wurtzite AlN with Ti on 4.17% of the cation sites and C on 4.17% of the anion sites, zero pressure, one Al46Ti2C2N46 SQS
functional: r²SCAN+rVV10
C effective coordination number: 4.0
average length of bonds to C: 1.927 Å

antipolar orthorhombic (Pbca) HfO2 with C on 6.25% of the cation sites, stress-free, one quasi-random Hf30C2O64 cell
functional: r²SCAN+rVV10
C effective coordination number: 3.0
average length of bonds to C: 1.289 Å
Hf effective coordination number: 6.7
average length of bonds to Hf: 2.128 Å
O effective coordination number: 3.1
average length of bonds to O: 2.044 Å